r²SCAN run on CdHg6Te7 in #8, point defect I_Te (site 2 of 7), 1 out of 21 finished: unit-cell edge length a = 15.52 Å, lattice constant b = 4.675 Å, cell parameter along the c axis = 13.96 Å, average of the 4 shortest interatomic distances from the doping site = 3.198 Å, change in average atomic volume = 1.372 %
HSE06 run on ScF3 in Pm-3m, Br substituting for F, 1 in 24 finished: substitution energy E_sub = 3.93 eV
HSE06 run on Ge5Si3C2(010) slab in #44, 7.3-Å-thick slab (remark: doubtful: it includes the strain energy of another functional's geometry) finished: surface energy = 1.01 J/m²
HSE06 run on Mo2CoB2(100) slab in #71, 9.4-Å-thick slab (remark: doubtful: it includes the strain energy of another functional's geometry) finished: surface energy = 4.25 J/m²
BLYP run on Cu2HgSnTe4 in I-42m, Fe substituting for Cu, 1 in 8 (remark: doubtful: it includes the strain energy of another functional's geometry) finished: substitution energy E_sub = 0.39 eV
r²SCAN run on Sc2Pt5Ge in #55, point defect Zr_Sc, 1 out of 8 finished: substitution energy E_sub = 0.77 eV
HSE12s run on hafnium lead carbide MAX phase finished: calculated band gap = 0.00 eV
HSE06 run on NaLuSe2(11-20) slab in #166, 10.0-Å-thick slab finished: electron affinity (EA) = 2.62 eV